Computed values

formula & symmetry & case & theory & result \\
\hline
MgHg3Se4 & Pm & - & MACE-MPA-0 (machine-learned potential) & heat of formation -0.46 eV atom⁻¹ \\
zinc-blende SiGe & F-43m & -1% uniaxial strain along [111] & Tersoff (force field) & cell volume per atom 21.1 Å³ per atom \\